| Crystal | Space group | Functional | Result | measured |
|---|---|---|---|---|
| Ti2CoB6 | Pmma | r2SCAN meta-GGA | calculated density 4.93 g/cc; energy above the convex hull of competing phases 101 meV atom⁻¹; energy of cohesion 6.40 eV per atom; D(E$_{F}$) 0.35 per eV per atom | - |
| YTi$_{4}$N$_{5}$ | P1 | r2SCAN meta-GGA | calculated density 5.40 g/cc; energy above the convex hull of competing phases 90 meV atom⁻¹; energy of cohesion 6.54 eV per atom; D(E$_{F}$) 0.36 per eV per atom | - |
| 2H-silicon carbide | - | r2SCAN meta-GGA | calculated density 3.22 g/cc; energy of cohesion 6.44 eV per atom | density 3.2 g/cm³ (2H wurtzite, single crystal, X-ray density, X-ray diffraction); SiC (phase not stated): cohesive energy 6.15 eV per atom |
| Sr3La2As4 | Cmc21 | r2SCAN meta-GGA | calculated density 4.72 g/cc; energy above the convex hull of competing phases 63 meV atom⁻¹; energy of cohesion 4.26 eV per atom | - |
| Mn$_{2}$CoAl | F$\bar{4}$3m | r2SCAN meta-GGA | calculated density 6.54 g/cc; energy above the convex hull of competing phases 29 meV atom⁻¹; energy of cohesion 3.98 eV per atom; D(E$_{F}$) 0.22 per eV per atom | - |
| MgMnFeS$_{3}$ | P4/nmm | r2SCAN+rVV10 | calculated density 3.63 g/cc; energy above the convex hull of competing phases 25 meV atom⁻¹; energy of cohesion 4.32 eV per atom; D(E$_{F}$) 0.07 per eV per atom | - |
| Ni$_{2}$AlB$_{3}$ | P6$_{3}$/mmc | r2SCAN meta-GGA | calculated density 5.42 g/cc; energy of cohesion 5.17 eV per atom; D(E$_{F}$) 0.204 per eV per atom | - |
| BaInNb$_{2}$N$_{5}$ | Pna2$_{1}$ | r2SCAN meta-GGA | calculated density 5.33 g/cc; energy above the convex hull of competing phases 30 meV atom⁻¹; energy of cohesion 5.51 eV per atom | - |
| In3WN5 | P21 | r2SCAN meta-GGA | calculated density 6.74 g/cc; energy above the convex hull of competing phases 94 meV atom⁻¹ | - |
| Fe$_{6}$CoPt | P4/mmm | r2SCAN meta-GGA | calculated density 10.01 g/cc; energy above the convex hull of competing phases 15 meV atom⁻¹; energy of cohesion 4.96 eV per atom; D(E$_{F}$) 0.39 per eV per atom | - |
| Ta$_{2}$VNi$_{6}$Ga$_{3}$ | Immm | r2SCAN meta-GGA | calculated density 10.70 g/cc; energy above the convex hull of competing phases 34 meV atom⁻¹; energy of cohesion 5.10 eV per atom; D(E$_{F}$) 0.53 per eV per atom | - |
| Be$_{2}$PdBr$_{4}$Cl$_{2}$ | C2/m | optB86b-vdW | calculated density 3.71 g/cc; energy above the convex hull of competing phases 20 meV atom⁻¹ | - |